First-principles data

Q: What does r2SCAN on HSE06 geometries give for Si-site Co in 3C-SiC (3C polytype, charge -1, spin 2, about D2d symmetry, nucleus: Si with 4 C at 1.85 to 1.90 Å, 3.07 Å from the atom with the most spin, mean of 4 alike) (remark: the isotropic part lacks core polarization)?
A: The ²⁹Si a$_{iso}$ is -5.34 MHz and the axial component b of the ²⁹Si hyperfine tensor (A∥ = a + 2b) is -0.77 MHz.

Q: What does r2SCAN on HSE06 geometries give for B on Si's site next to Se on Si's site in diamond cubic Si (Fd-3m) (charge 0, spin 1/2, about Cs symmetry, nucleus: Si with 4 Si at 2.36 Å, 5.85 Å from the atom with the most spin, mean of 4 alike) (remark: probably depends on the cell's size; the isotropic part lacks core polarization)?
A: The ²⁹Si a$_{iso}$ is -14.7 MHz and the axial component b of the ²⁹Si hyperfine tensor (A∥ = a + 2b) is -0.42 MHz.